| Crystal | Space group | System | Theory | Energy above the competing phase assemblage at the GGA-PBEsol level [meV per atom] |
|---|---|---|---|---|
| HfNiB<sub>2</sub> | Cmcm | compare: mixture | PBEsol against the same mixture relaxed again | 49 |
| BiMg16Si7O31F | R3m | compare: mixture | PBEsol against the same mixture relaxed again | 72 |
| Lu<sub>6</sub>PtGe<sub>2</sub>Si<sub>8</sub> | Pmm2 | compare: mixture | PBEsol against the same mixture relaxed again | 20 |
| Sr<sub>7</sub>PtSn<sub>8</sub>O<sub>24</sub> | P4mm | compare: mixture | PBEsol against the same mixture relaxed again | 60 |